First-principles data

At the LAK + Landauer transport level, Mg at the Σ9 (221)[1-10] symmetric tilt grain boundary in fcc Ir (substituting for Ir, 4.51 solute atoms per nm²) (remark: the same calculation in r2SCAN missed its lab check on pure metals' clean boundaries; may not be converged) shows an added area-specific resistance vs. the undoped boundary of 0.346 fΩ m², an AR of 1.02 fΩ m², an average reflection probability R of 66.3 % and a Landauer–Büttiker conductance per unit area of 0.6493 ×10¹⁵ S/m².
According to r²SCAN, Al hopping between interstitial positions in bixbyite yttrium sesquioxide (path: the lowest for long-range travel, charge +1) (remark: not checked against measurements) has a migration energy of 0.92 eV.
At the ωB97X-D3(BJ) level, the gas-phase protolysis TiBr2Cl2 + HCl → TiBrCl3 + HBr shows an activation entropy at 298 K and 1 bar relative to the separated reactants on the singlet surface of -138.1 J/(mol K) and a ΔE$_{ZPE}$ (singlet TS minus separated reactants) of -3.8 kJ/mol.
At the HISS level, Tc$_{Ti}$ in tetragonal strontium titanium trioxide (total spin moment of 0 μB in the +3 charge state and 1 μB in the +2 charge state) (remark: depends on the cell's size; may include a distortion of the host itself; this method missed its lab check) shows a (3+/2+) thermodynamic transition level above the valence band edge of 1.20 eV and a (3+/2+) thermodynamic transition level below the conduction band edge of 2.86 eV.